Computed values

Calculations on the Mg_Si-C_i complex in 4H-SiC (4H polytype, charge -1, spin 1/2, on the quasi-cubic site of Si, about Cs symmetry, nucleus: C with 4 Si at 1.86 to 1.90 Å, 3.03 Å from the atom with the most spin, mean of 2 alike) with r2SCAN on HSE06 geometries (remark: in a test radical the isotropic part was over 25% off the all-electron value) yield an A_iso(¹³C) of 13.1 MHz and an axial component b of the carbon-13 hyperfine tensor (A∥ = a + 2b) of 1.95 MHz.
With DD-PBE0 on HSE06 geometries, we obtain for Pt on C's site in C [Fd-3m] (charge -2, spin 1, about C3v symmetry, nucleus: C with 4 C at 1.51 to 1.56 Å, 3.86 Å from the atom with the most spin, mean of 3 alike) (remark: the ground state is unsure) an A_iso(¹³C) of 7.64 MHz, an axial component b of the carbon-13 hyperfine tensor (A∥ = a + 2b) of 0.65 MHz and a local spin population from Voronoi analysis of 0.009 electrons.